First-principles data

Formula & Space group & Method & Shear modulus [GPa] & Young's modulus [GPa] & Poisson ratio & Density [g/cm³] & Hydrostatic bulk modulus [GPa] & Universal anisotropy index \\
\hline
PtSeSn & P2$_{1}$3, cubic & r²SCAN & 61.1 & 156 & 0.28 & 10.3 & 116 & 0.12 \\
Ca6Mg7 & R-3m & r²SCAN & 15.0 & 38.0 & 0.27 & 1.69 & 27.4 & 0.35 \\